Calculated properties

Formula	Case	Functional	Remark	Result
isolated neutral Os–Pb atom pair	lowest electronic state found, relative to the separate atoms	scalar-relativistic ωB97M-V	not checked against measurements	pair potential V(r) at r = 1 Å 363.4 eV; pair potential V(r) at r = 1.1 Å 232.7 eV
isolated neutral Kr–Pb atom pair	lowest electronic state found, relative to the separate atoms	scalar-relativistic Hartree-Fock	not checked against measurements	pair potential V(r) at r = 0.8 Å 690.2 eV; pair potential V(r) at r = 0.9 Å 429.8 eV; pair potential V(r) at r = 1 Å 274.2 eV
isolated neutral Ru–Tl atom pair	lowest electronic state found, relative to the separate atoms	scalar-relativistic CCSD(T)	not checked against measurements; lacks spin-orbit coupling, which matters here; less sure, as one determinant describes the pair poorly	pair potential V(r) at r = 1.5 Å 34.96 eV; pair potential V(r) at r = 1.6 Å 22.51 eV
isolated neutral Be–Cr atom pair	lowest electronic state found, relative to the separate atoms	scalar-relativistic r²SCAN	not checked against measurements	pair potential V(r) at r = 2.2 Å -0.810 eV
an isolated pair of neutral Be and Ga atoms	lowest electronic state found, relative to the separate atoms	scalar-relativistic r²SCAN	not checked against measurements	pair potential V(r) at r = 0.8 Å 58.99 eV; pair potential V(r) at r = 0.9 Å 38.31 eV; pair potential V(r) at r = 1 Å 25.73 eV; pair potential V(r) at r = 1.1 Å 17.54 eV; pair potential V(r) at r = 1.2 Å 11.91 eV; pair potential V(r) at r = 1.3 Å 7.935 eV
an isolated pair of neutral Be and Sb atoms	lowest electronic state found, relative to the separate atoms	scalar-relativistic Hartree-Fock	not checked against measurements	pair potential V(r) at r = 0.4 Å 836.5 eV; pair potential V(r) at r = 0.45 Å 623.2 eV; pair potential V(r) at r = 0.5 Å 476.4 eV; pair potential V(r) at r = 0.6 Å 284.4 eV; pair potential V(r) at r = 0.7 Å 171.9 eV; pair potential V(r) at r = 0.8 Å 107.0 eV
isolated neutral Se–La atom pair	lowest electronic state found, relative to the separate atoms	scalar-relativistic LDA	not checked against measurements	pair potential V(r) at r = 1.3 Å 66.30 eV; pair potential V(r) at r = 1.4 Å 43.71 eV; pair potential V(r) at r = 1.5 Å 27.82 eV; pair potential V(r) at r = 1.6 Å 16.54 eV; pair potential V(r) at r = 1.8 Å 3.305 eV; pair potential V(r) at r = 2 Å -2.942 eV
isolated neutral Zr–Hg atom pair	lowest electronic state found, relative to the separate atoms	scalar-relativistic LDA	not checked against measurements	pair potential V(r) at r = 1.4 Å 47.72 eV; pair potential V(r) at r = 1.5 Å 31.84 eV; pair potential V(r) at r = 1.6 Å 21.20 eV; pair potential V(r) at r = 1.8 Å 9.096 eV; pair potential V(r) at r = 2 Å 3.412 eV; pair potential V(r) at r = 2.2 Å 0.767 eV
an isolated pair of neutral F and Al atoms	lowest electronic state found, relative to the separate atoms	scalar-relativistic ωB97M-V	not checked against measurements	pair potential V(r) at r = 0.1 Å 8854.4 eV; pair potential V(r) at r = 0.125 Å 6217.2 eV; pair potential V(r) at r = 0.15 Å 4598.1 eV; pair potential V(r) at r = 0.2 Å 2776.3 eV; pair potential V(r) at r = 0.25 Å 1790.3 eV; pair potential V(r) at r = 0.3 Å 1191.8 eV
an isolated pair of neutral Zn and Ru atoms	lowest electronic state found, relative to the separate atoms	scalar-relativistic MP2	not checked against measurements	pair potential V(r) at r = 1.3 Å 33.56 eV; pair potential V(r) at r = 1.4 Å 21.64 eV; pair potential V(r) at r = 1.5 Å 13.68 eV; pair potential V(r) at r = 1.6 Å 8.268 eV; pair potential V(r) at r = 1.8 Å 2.492 eV; pair potential V(r) at r = 2 Å 0.207 eV
isolated neutral Sc–Cu atom pair	lowest electronic state found, relative to the separate atoms	scalar-relativistic MP2	not checked against measurements	pair potential V(r) at r = 0.2 Å 11237.9 eV; pair potential V(r) at r = 0.3 Å 4396.5 eV; pair potential V(r) at r = 0.35 Å 2977.4 eV; pair potential V(r) at r = 0.4 Å 2111.9 eV; pair potential V(r) at r = 0.45 Å 1543.1 eV; pair potential V(r) at r = 0.5 Å 1102.1 eV
an isolated pair of neutral F and Ta atoms	lowest electronic state found, relative to the separate atoms	scalar-relativistic MP2	not checked against measurements; lacks spin-orbit coupling, which matters here	pair potential V(r) at r = 1.4 Å -0.335 eV; pair potential V(r) at r = 1.5 Å -3.535 eV
homonuclear pair of neutral mercury atoms in isolation	lowest electronic state found, relative to the separate atoms	scalar-relativistic CCSD(T)	not checked against measurements	pair potential V(r) at r = 1.4 Å 76.51 eV; pair potential V(r) at r = 1.5 Å 51.13 eV; pair potential V(r) at r = 1.6 Å 33.96 eV; pair potential V(r) at r = 1.8 Å 14.84 eV; pair potential V(r) at r = 2 Å 6.469 eV; pair potential V(r) at r = 2.2 Å 2.820 eV
an isolated pair of neutral Tc and Cs atoms	lowest electronic state found, relative to the separate atoms	scalar-relativistic PBE0	not checked against measurements	pair potential V(r) at r = 2.4 Å 0.088 eV; pair potential V(r) at r = 2.6 Å -0.273 eV
an isolated pair of neutral Ge and Ta atoms	lowest electronic state found, relative to the separate atoms	scalar-relativistic CCSD(T)	not checked against measurements; lacks spin-orbit coupling, which matters here	pair potential V(r) at r = 1.6 Å 10.59 eV; pair potential V(r) at r = 1.8 Å 2.136 eV; pair potential V(r) at r = 2 Å -1.444 eV; pair potential V(r) at r = 2.2 Å -2.653 eV
isolated neutral Sb–Os atom pair	lowest electronic state found, relative to the separate atoms	scalar-relativistic CCSD(T)	not checked against measurements; lacks spin-orbit coupling, which matters here	pair potential V(r) at r = 1.8 Å 5.888 eV; pair potential V(r) at r = 2 Å -0.087 eV; pair potential V(r) at r = 2.2 Å -2.030 eV
an isolated pair of neutral Ti and Ge atoms	lowest electronic state found, relative to the separate atoms	scalar-relativistic LDA	not checked against measurements	pair potential V(r) at r = 0.25 Å 7651.1 eV; pair potential V(r) at r = 0.3 Å 4957.9 eV; pair potential V(r) at r = 0.35 Å 3399.3 eV; pair potential V(r) at r = 0.4 Å 2427.4 eV; pair potential V(r) at r = 0.45 Å 1703.5 eV; pair potential V(r) at r = 0.5 Å 1207.7 eV
isolated neutral Rb–Xe atom pair	lowest electronic state found, relative to the separate atoms	scalar-relativistic r²SCAN	not checked against measurements	pair potential V(r) at r = 2.2 Å 6.738 eV; pair potential V(r) at r = 2.4 Å 3.703 eV; pair potential V(r) at r = 2.6 Å 2.013 eV; pair potential V(r) at r = 2.8 Å 1.084 eV; pair potential V(r) at r = 3 Å 0.581 eV; pair potential V(r) at r = 3.25 Å 0.269 eV
isolated neutral V–In atom pair	lowest electronic state found, relative to the separate atoms	scalar-relativistic PBE0	not checked against measurements	pair potential V(r) at r = 2 Å 1.675 eV; pair potential V(r) at r = 2.2 Å -0.131 eV; pair potential V(r) at r = 2.4 Å -0.868 eV
isolated neutral S–Mn atom pair	lowest electronic state found, relative to the separate atoms	scalar-relativistic MP2	not checked against measurements	pair potential V(r) at r = 0.5 Å 813.5 eV; pair potential V(r) at r = 0.6 Å 475.1 eV; pair potential V(r) at r = 0.7 Å 284.4 eV; pair potential V(r) at r = 0.8 Å 165.1 eV; pair potential V(r) at r = 0.9 Å 96.29 eV; pair potential V(r) at r = 1 Å 60.01 eV
an isolated pair of neutral Cu and W atoms	lowest electronic state found, relative to the separate atoms	scalar-relativistic ωB97M-V	not checked against measurements	pair potential V(r) at r = 0.8 Å 415.2 eV; pair potential V(r) at r = 0.9 Å 243.6 eV
isolated neutral Fe–Te atom pair	lowest electronic state found, relative to the separate atoms	scalar-relativistic MP2	not checked against measurements	pair potential V(r) at r = 0.3 Å 8468.2 eV; pair potential V(r) at r = 0.35 Å 5723.8 eV; pair potential V(r) at r = 0.4 Å 4004.8 eV; pair potential V(r) at r = 0.45 Å 2891.6 eV; pair potential V(r) at r = 0.5 Å 2083.6 eV; pair potential V(r) at r = 0.6 Å 1113.0 eV
isolated neutral Mg–Ba atom pair	lowest electronic state found, relative to the separate atoms	scalar-relativistic ωB97M-V	not checked against measurements	pair potential V(r) at r = 1.1 Å 90.32 eV; pair potential V(r) at r = 1.2 Å 66.38 eV; pair potential V(r) at r = 1.3 Å 48.79 eV; pair potential V(r) at r = 1.4 Å 35.66 eV; pair potential V(r) at r = 1.5 Å 26.06 eV; pair potential V(r) at r = 1.6 Å 19.13 eV
isolated neutral I–Ir atom pair	lowest electronic state found, relative to the separate atoms	scalar-relativistic Hartree-Fock	not checked against measurements; lacks spin-orbit coupling, which matters here	pair potential V(r) at r = 1.2 Å 141.1 eV; pair potential V(r) at r = 1.3 Å 92.29 eV; pair potential V(r) at r = 1.4 Å 59.58 eV; pair potential V(r) at r = 1.5 Å 38.38 eV; pair potential V(r) at r = 1.6 Å 24.53 eV; pair potential V(r) at r = 1.8 Å 9.488 eV